Within AM05, intermetallic CeV$_{2}$ (space group P6/mmm, hexagonal) (lattice fixed to that of LuV$_{2}$) is found to have a total magnetic moment per atom of 0.22 μB/atom.